Within HSE06 ΔSCF on r2SCAN+rVV10 geometries, a C atom (in a molecule with no bond to the surface; bonded to 3 H and C) of intact adsorbed BuSH on non-crystalline SiO2 carrying 4.1 OH per nm² of surface (0.69 nm⁻² coverage) (remark: not checked against measurements; one small patch, and a learned potential made the glass; the surface is metastable, as it has a lower form) is found to have a core-level C 1s binding-energy shift (relative to C bonded to 3 H and C in gaseous BuSH) of -1.12 eV.